First-principles data

AgBiSF₂ [Cmcm] by DFT-r2SCAN → strongest infrared line 103 cm-1, strongest infrared line's intensity 605 km/mol, total infrared intensity 1739 km/mol, highest polar longitudinal frequency 393 cm-1